{"compound": "gaseous ZrCl3(OSiMe3)", "system": "name: trichloro(trimethylsiloxo)zirconium", "method": "ωB97X-D3(BJ)", "net Hirshfeld charge on the Zr atom [e]": 0.70, "Hirshfeld atomic charge of each Cl [e]": -0.20, "Hirshfeld charge on the trimethylsiloxo ligand [e]": -0.11}
{"compound": "gaseous ZrCpCl2", "system": "name: dichloro(cyclopentadienyl)zirconium", "method": "ωB97X-D3(BJ)", "net Hirshfeld charge on the Zr atom [e]": 0.46, "q_Hirshfeld(Cp) [e]": 0.03, "Hirshfeld atomic charge of each Cl [e]": -0.24, "Hirshfeld spin population on the Zr atom": 0.86, "Hirshfeld spin population on the Cp ligand": 0.11, "Hirshfeld atomic spin population of each Cl": 0.01}